Computed values

When the (110) surface of FeInRh2 [Fm-3m] (6.5 Å film) is calculated with HSE06, the net moment is 1.2 μB/atom.